homogeneous gas reaction in which Rh(CH₂CHCH₂)(CO) oxidatively adds H₂O to afford RhH(CH₂CHCH₂)(OH)(CO); ωB97X-D3(BJ); activation entropy at 298 K and 1 bar (from separated reactants, singlet path) -155.7 J/(mol K); zero-point contribution to the activation enthalpy (from separated reactants, singlet path) -0.9 kJ/mol